Computed values

Within r²SCAN+rVV10, Zr3Pd4As4 (space group No. 215) is found to have a lowest optical phonon frequency of 91 cm^-1 and a top of the phonon spectrum at Γ with the LO–TO correction applied of 241 cm^-1.